LDA predicts that polar orthorhombic (Pca21) Hf0.75Zr0.25O2 with uncompensated vacancies on 1.56% of the O sites (stress-free, one quasi-random Hf24Zr8O63 cell) (remark: not checked against measurements) has a mean strain-clamped static permittivity, electronic plus ionic of 22.0, an ε_∞ (mean) of 5.47, an ε_11^S (static, a = long axis) of 19.7, a static dielectric constant along b at fixed strain of 24.2 and a polar-axis (c) static dielectric constant, strain-clamped of 22.1.